Computed values

crystal, space group, case, theory, remark, result
anatase hafnium oxide, -, -, DFT (LDA), doubtful, harmonic average of the effective mass of holes over crystal directions 1.054 mₑ
La₄Pd₃Rh, Cm, Cm configuration, PET-MAD-S 1.6 (machine-learned potential), -, volume per atom 25 Å³ per atom
V₂Pt₃S₄Se₆, P3m1, -0.75% (0001) biaxial strain, rev-vdW-DF2, -, theoretical energy gap 0.0 eV
ordered HfS₁.₅Se₀.₅, Cm, -, MACE-MPA-0+D3(BJ) (machine-learned potential), doubtful: it relaxed to a cell whose proportions differ from the given one's by over 8%, minimum optical phonon frequency ω_min at the Γ point (imaginary modes negative) 62.51 1/cm
CaMgAg₄Si₂S₈, Amm2, -, DFT (PBEsol), doubtful, harmonic average of the effective mass of holes over crystal directions 1.716 mₑ
Bi₃O₄Br, P4/mmm, -, vdW-DF3-opt2, -, minimum optical phonon frequency ω_min at the Γ point (imaginary modes negative) 54.20 1/cm
TiSnPt3Se10, P3m1, -, PBEsol+DMFT, -, maximum long-time d-shell magnetic moment in the paramagnetic phase 0.104 μB; maximum short-time (τ = 0) d-shell moment 1.453 μB; quasiparticle mass enhancement factor m*/m_b 1.077
Ni₈PdAuSn₂, P-1, at 2.5 GPa, DFT (r2SCAN), -, theoretical energy gap 0.0 eV